P63/mmc Al5C3N(0001) on Fm-3m CeO2(111) by r2SCAN+rVV10 with HSE06 band edges → valence band step from the substrate to the film 2.22 eV, conduction band step from the substrate to the film 1.04 eV
cubic ZnS(110)/SiO2(110) (I-42d) interface by r2SCAN+rVV10 with HSE06 band edges → valence band step from the substrate to the film 2.83 eV, conduction band step from the substrate to the film -1.59 eV [measured: the interface of SiO2 with ZnS: valence band offset = 2.8 eV (ZnS's edge is the higher, (111) face)]